Calculated properties

GeO4Si (Cmmm); PBE0@PBE; theoretical band gap 5.81 eV
AlB3N4 (Amm2); WC; theoretical band gap 3.12 eV
Ba3GeO5 (I4/mcm); HSE06@PBE; theoretical band gap 4.56 eV
S3Sb4Te3 (C2/m), (010) face, 4.1-Å-thick slab; PW91; theoretical band gap 1.58 eV
HfMoSi (Pnma), (100) face, 10.4-Å-thick slab; WC; theoretical band gap 0.00 eV
β-lithium gallate; BLYP; theoretical band gap 3.46 eV [experiment: band gap 5.6 eV (orthorhombic)]
Cd2S2SeZn (Imm2); HSE06; theoretical band gap 2.23 eV
Ge3Sn (P-3m1), (10-10) surface, 14.4 Å film, hydrogen-capped; HSE06; theoretical band gap 0.79 eV